Task: estimate the r2SCAN result for FeB-type PtY.
Answer: modulus of rigidity 35 GPa and Young's modulus 96 GPa